formula; symmetry; theory; result
BaTeO3; No. 161; DFT-r2SCAN; "hydrostatic piezoelectric coefficient 5.2 pC/N; least principal strain coefficient in a field along the polar axis 1.3 pC/N; largest piezoelectric shear coefficient 55.0 pC/N; largest coupling of a shear thickness vibration 23.9 %"
LiVO3; No. 9; DFT-r2SCAN; "hydrostatic piezoelectric coefficient 4.5 pC/N; largest piezoelectric shear coefficient 34.5 pC/N; largest coupling of a shear thickness vibration 12.6 %; sensing figure of a clamped film 9.3 GV/m"
Sc6Ti2O13; Amm2; DFT-r2SCAN; "hydrostatic piezoelectric coefficient 2.2 pC/N; least principal strain coefficient in a field along the polar axis -0.1 pC/N; largest piezoelectric shear coefficient 8.3 pC/N; largest coupling of a shear thickness vibration 1.0 %"
HBO2; P21; DFT-r2SCAN; "hydrostatic piezoelectric coefficient 4.5 pC/N; least principal strain coefficient in a field along the polar axis -1.2 pC/N; largest piezoelectric shear coefficient 6.7 pC/N; largest coupling of a shear thickness vibration 6.5 %; sensing figure of a clamped film 15.4 GV/m"
Si2C5; No. 33; DFT-r2SCAN; "hydrostatic piezoelectric coefficient 24.5 pC/N; least principal strain coefficient in a field along the polar axis 3.2 pC/N; largest piezoelectric shear coefficient 17.9 pC/N; largest coupling of a shear thickness vibration 7.3 %"
KNa2AlF6; R3; DFT-r2SCAN; "hydrostatic piezoelectric coefficient 5.1 pC/N; least principal strain coefficient in a field along the polar axis 0.6 pC/N; largest piezoelectric shear coefficient 14.3 pC/N; largest coupling of a shear thickness vibration 7.5 %"
NaMg2AlSe4; No. 31; DFT-r2SCAN; "hydrostatic piezoelectric coefficient 1.6 pC/N; least principal strain coefficient in a field along the polar axis -9.0 pC/N; largest piezoelectric shear coefficient 18.7 pC/N; largest coupling of a shear thickness vibration 8.4 %"
Cd3SeS2; No. 43; r2SCAN+rVV10; "hydrostatic piezoelectric coefficient 0.0 pC/N; least principal strain coefficient in a field along the polar axis -6.3 pC/N; largest piezoelectric shear coefficient 12.7 pC/N; largest coupling of a shear thickness vibration 4.4 %"
Al2Ti2SnSi2O13; No. 149; DFT-r2SCAN; "hydrostatic piezoelectric coefficient 0.0 pC/N; largest piezoelectric shear coefficient 2.2 pC/N; largest coupling of a shear thickness vibration 0.1 %"
LiYMgMoN4; No. 7; DFT-r2SCAN; "hydrostatic piezoelectric coefficient 44.3 pC/N; largest piezoelectric shear coefficient 240.1 pC/N; largest coupling of a shear thickness vibration 66.3 %"
MgTeS3; No. 161; r2SCAN+rVV10; "hydrostatic piezoelectric coefficient 26.8 pC/N; least principal strain coefficient in a field along the polar axis -11.7 pC/N; largest piezoelectric shear coefficient 48.6 pC/N; largest coupling of a shear thickness vibration 15.8 %"
w-BN; No. 186; DFT-r2SCAN; "hydrostatic piezoelectric coefficient 0.2 pC/N; least principal strain coefficient in a field along the polar axis -0.5 pC/N; largest piezoelectric shear coefficient 1.5 pC/N; largest coupling of a shear thickness vibration 1.5 %"